DFT results

amorphous SiO2 with 4.1 OH per nm², band of the Hf-O stretch of OH bonded to Hf (the higher in wavenumber of 2 such; one mode per cell) at the reacting site after the step O-H* + O-Hf(OH)3* → (O)2Hf(OH)2* + H2O (earlier: HfCl4 binds at O-H and loses Cl as HCl, then H2O replaces the grafted group's Cl with OH, releasing HCl (three times)), 1.5 nm² cell by PBEsol (remark: not checked against measurements; one small patch, and a learned potential made the glass; the product may have lower forms; rough, from few k-points) => infrared band strength per cell, summed over the two in-plane axes 6.3 km/mol